DFT results

Q: What does HSE06 give for 2H-silver aluminum oxide?
A: The calculated least direct gap is 4.09 eV.